Formula & System & Method & Remark & max. cavity radius r$_{max}$ (to nearest nucleus, ε = 21%) [angstrom] & Largest lateral slip between neighbouring atoms (at 21% strain) [Å] \\
\hline
the Σ9 (221)[1-10] symmetric tilt grain boundary in CsCl-type NiAl & pulled along its normal at 0 K with the lateral lattice held, 56-site bicrystal 4.0 Å across at its narrowest with boundaries 14 Å apart, 450 eV cutoff, strain counted from the clean bicrystal's length & r²SCAN & a lower structure of the boundary may exist; not fully relaxed & 2.8 & 1.4 \\